Computed values

| formula | system | method | migration energy for three-dimensional diffusion [eV] |
|---|---|---|---|
| diamond-cubic silicon | Ge_i migration, q=0 | RPA+ on HSE06's orbitals | 0.52 |